* MgZnO₂ (space group Pmn2₁, orthorhombic), -1% equibiaxial strain in (001): DFT-PBEsol lattice parameter a 3.236 Å, unit-cell parameter b 5.551 Å, unit cell dimension c 5.230 Å, ρ_calc 4.302 g/cm^3, average nearest-neighbour interatomic distance 1.962 Å, minimum first-shell distance around Zn 1.965 Å
* YScB2O6 (space group R-3), +1% biaxial strain in the (0001) plane: DFT-PBE lattice parameter a 4.942 Å, unit cell dimension c 15.89 Å, ρ_calc 3.728 g/cm^3, average nearest-neighbour interatomic distance 1.558 Å, minimum first-shell distance around Sc 2.143 Å, longest Sc bond length in the first coordination shell 2.143 Å
* SnGeSe₂ (space group Pmc2₁, orthorhombic): rev-vdW-DF2 lattice parameter a 4.025 Å, unit-cell parameter b 4.466 Å, unit cell dimension c 11.32 Å, ρ_calc 5.702 g/cm^3, average nearest-neighbour interatomic distance 2.635 Å
* Hf2Mo2CN3 (space group P-6m2), -3% uniaxial strain along [11-20]: DFT-PBEsol lattice parameter a 2.966 Å, unit cell dimension c 11.45 Å, ρ_calc 11.70 g/cm^3, average nearest-neighbour interatomic distance 2.208 Å, minimum first-shell distance around Hf 2.238 Å, longest Hf bond length in the first coordination shell 2.248 Å
* TiV4Si3 (space group I4/mcm), +2.4% biaxial strain in the (001) plane: DFT-r2SCAN lattice parameter a 9.736 Å, unit cell dimension c 4.622 Å, ρ_calc 5.093 g/cm^3, average nearest-neighbour interatomic distance 2.475 Å, minimum first-shell distance around Si 2.311 Å, longest Si bond length in the first coordination shell 2.728 Å
* InGaAl₂O₆ (space group Cm, monoclinic), +1.5% equibiaxial strain in (010): DFT-PBEsol lattice parameter a 12.53 Å, unit-cell parameter b 3.048 Å, unit cell dimension c 5.945 Å, ρ_calc 5.021 g/cm^3, average nearest-neighbour interatomic distance 1.862 Å, minimum first-shell distance around Ga 1.827 Å
* ZrTi₂Si₂Ge (space group Cmmm, orthorhombic), +0.75% strain applied along the [100] axis: DFT-PBE lattice parameter a 3.787 Å, unit-cell parameter b 4.566 Å, unit cell dimension c 11.36 Å, ρ_calc 5.337 g/cm^3, average nearest-neighbour interatomic distance 2.634 Å, minimum first-shell distance around Si 2.590 Å
* SnWO₅ (space group Pm, monoclinic), -1% equibiaxial strain in (001): DFT-PBEsol lattice parameter a 3.757 Å, unit-cell parameter b 3.740 Å, unit cell dimension c 6.727 Å, ρ_calc 6.768 g/cm^3, average nearest-neighbour interatomic distance 1.893 Å, minimum first-shell distance around O 1.798 Å